First-principles data

| formula | symmetry | case | functional | remark | result |
|---|---|---|---|---|---|
| bare molybdenum(110) | - | reaction [C6H17N2Si]* + Mo(MeCp)(CO)2(NO) → [C6H17N2Si]Mo(MeCp)(CO)(NO)* + CO (Mo(MeCp)(CO)2(NO) = dicarbonyl(methylcyclopentadienyl)(nitrosyl)molybdenum) at a full inhibitor layer of bis(dimethylamino)dimethylsilane (bound by SiMe2(NMe2)2 → SiC6H17N2* + ½ H2; 2.0 per nm²), 1.54 nm² cell | r²SCAN+rVV10 | an unconfirmed saddle | Bader partial charge on the reacting N atom in the transition-state structure -1.37 e; Bader partial charge on the reacting Mo atom in the transition-state structure 1.59 e; Bader partial charge on the reacting C atom in the transition-state structure 0.99 e |
| Cl in place of one Si atom in the top plane of the Ru/Si-terminated CsCl-type RuSi(110) surface | - | Cl relaxes off the site | rev-vdW-DF2 | this method missed its lab check on pure metals | formation energy of substitutional Cl on the Si site relative to HCl(g) − 1/2 H2(g) and Si(s) 0.65 eV; E_seg (vs. equivalent site 4.2 Å deep, negative when this site is preferred) -4.00 eV |
| the reaction CH3CH2CH2CH3* → CH3CH2CH2CH2* + H* on Al/Ni-terminated NiAl(110) | - | - | rev-vdW-DF2 | not checked against measurements | energy change of the surface reaction, each species adsorbed on its own 0.73 eV |
| In-Ga-Zn oxide (amorphous, 2:3:1 metal atomic ratio) | - | O atom (bonded to 2 In and 2 Ga; 2.85 Å from the defect) at interstitial H (charge -1; as H on metal; nearest metals In at 1.8 Å, In at 2.1 Å, Ga at 2.9 Å, In at 3.0 Å and Ga at 3.4 Å) | HSE06 on r²SCAN geometries | such values missed their lab check; a learned potential made the glass; usually not the lowest form at this charge | C_Q (e²qQ/h) of ¹⁷O 3.60 MHz |
| monoclinic HfO2 | #14 | Sn_{Hf}, charge -1, spin 1/2, about C1 symmetry, nucleus: O with 3 Hf at 2.12 to 2.19 Å and 1 Sn at 2.31 Å, 2.31 Å from the atom with the most spin | HSE06 | this charge is never the stable one | smallest-magnitude principal value of the ¹⁷O hyperfine tensor -92.6 MHz; ¹⁷O principal hyperfine coupling constant (middle by magnitude) -93.0 MHz; ¹⁷O A-tensor eigenvalue of largest magnitude -129 MHz; core-polarization contribution to the ¹⁷O isotropic hyperfine coupling constant 8.44 MHz |
| In-Ga-Zn oxide (amorphous, 1:2:1 metal atomic ratio) | - | In atom (neighbours O at 2.07, 2.11, 2.13, 2.16 and 2.20 Å; nearest metal Zn at 2.97 Å; 4.69 Å from the defect) at an O vacancy (charge +1; the missing O was bonded to 2 Ga and 1 Zn; nearest metals Zn at 1.8 Å, Ga at 1.8 Å, Ga at 2.9 Å, Ga at 3.2 Å and Ga at 3.2 Å) | HSE06 on r²SCAN geometries | a learned potential made the glass; this form is never the stable one in HSE06 | l = 0 component of the spin population in the atom's PAW augmentation sphere 0.002 electrons; p-projected spin density integrated over the atomic PAW sphere 0.002 electrons; on-site d spin population (PAW sphere) 0.001 electrons |
| CH3CHCH2* → CH2CHCH2* + H* on the Si-terminated CoSi2(111) surface | - | - | harmonic transition-state theory on r²SCAN+rVV10//rev-vdW-DF2 | the same calculation in rev-vdW-DF2 missed its lab check on barriers | 200 °C forward rate constant, log10(k/s⁻¹) 6.1; 300 °C forward rate constant, log10(k/s⁻¹) 7.4; 400 °C forward rate constant, log10(k/s⁻¹) 8.3; log10 of the backward rate constant in site⁻¹ s⁻¹ at 300 °C and unit coverages 4.9; log10 of the reactive uptake coefficient per gas-surface collision at T = 300 °C -2.3 |
| amorphous InGaZnO4 of low density (5.24 g/cm³) | - | Ga atom (bonded to 4 O; 3.69 Å from the defect) at an O vacancy (charge 0; the missing O was bonded to 2 Ga and 1 Zn; nearest metals Ga at 1.5 Å, Ga at 1.6 Å, Zn at 1.9 Å, Zn at 3.1 Å and Ga at 3.7 Å) | LAK on r²SCAN geometries | such values missed their lab check; a learned potential made the glass | ⁷¹Ga quadrupolar coupling constant C_Q -12.4 MHz |
| non-crystalline In-Zn oxide of metal composition In:Zn = 1:5 | - | O atom (bonded to 2 In and 2 Zn; 3.42 Å from the defect) at an O vacancy holding one H (charge -1; as H on metal; the missing O was bonded to 4 Zn; nearest metals Zn at 1.8 Å, Zn at 1.9 Å, Zn at 2.1 Å, Zn at 2.7 Å and Zn at 3.1 Å) | LAK on r²SCAN geometries | such values missed their lab check; a learned potential made the glass; it may ionize in a larger cell; metals trap two of the electrons, and in HSE06 such forms are almost never as stable as charge +1 | C_Q (e²qQ/h) of ¹⁷O -2.26 MHz |
| Ru(0001)-p(2×2)-O (θ = 1/4, hcp sites) | - | surface Ru atom (bonded to O and 9 Ru, and to O of the adsorbate; 1.1 Å below the adsorbate-free surface's top heavy atom) beside intact adsorbed Si(OEt)4, coverage 0.99 per nm² | r²SCAN+rVV10 | - | interatomic distance between bonded Ru and O atoms 2.03 Å; shortest Ru–Ru bond length 2.55 Å; largest bonded Ru–Ru distance 2.90 Å; length of the Ru-O bond to the adsorbed species 2.49 Å |
| the reaction SiCl3OCH3* → SiCl2OCH3* + Cl* on Si-terminated TaSi2(10-12) | - | - | optB88-vdW//rev-vdW-DF2 | not checked against measurements | energy change of the surface reaction, each species adsorbed on its own -1.18 eV |
| third intermediate in the aqueous cleavage of the Si-N bond of Si(NH2)(OH)2-NH2 (a cluster model of silicon nitride) by F⁻ | - | 3 further explicit waters, etchant at 1 mol/L, associative path; at this point: adduct | ωB97M-V/SMD//B3LYP-D4 | - | Si-N Wiberg bond order (bond to the leaving group) 0.35; IAO partial charge of the central Si 1.82 e; partial charge on the leaving nitrogen from intrinsic atomic orbital analysis -0.78 e; bond order (Wiberg) of the new Si–F linkage 0.47 |